Computed values

Q: What does r2SCAN+SOC give for MoCoP (Pnma)?
A: The Mo orbital magnetic moment (spin quantization axis along b) is 0.008 μ_B, the Co orbital magnetic moment (spin quantization axis along b) is 0.010 μ_B, the μ_orb of Mo (spins ∥ c) is 0.002 μ_B and the μ_orb of Co (spins ∥ c) is 0.016 μ_B.

Q: What does r2SCAN meta-GGA give for La2IrAuGa (P21/m)?
A: The zz component of the Ir electric-field-gradient tensor in its principal axis system is -30.7 ×10²¹ V/m², the iridium electric field gradient (EFG) asymmetry parameter is 0.95, the Ir quadrupolar coupling magnitude is 605 MHz, the highest NQR transition frequency for Ir is 345 MHz, the zz component of the Au electric-field-gradient tensor in its principal axis system is 21.5 ×10²¹ V/m² and the gold electric field gradient (EFG) asymmetry parameter is 0.10.

Q: What does r2SCAN meta-GGA give for Au-197 Moessbauer spectrometry of AuIn (Pnma)?
A: The quadrupole splitting (QS) at the Au site is -0.90 mm/s, the zz component of the Au electric-field-gradient tensor in its principal axis system is -7.88 ×10²¹ V/m² and the gold electric field gradient (EFG) asymmetry parameter is 0.71.

Task: estimate the r2SCAN meta-GGA result for AgAu2Sn3 (Pnma).
Answer: zz component of the Ag electric-field-gradient tensor in its principal axis system -1.66 ×10²¹ V/m² and silver electric field gradient (EFG) asymmetry parameter 0.94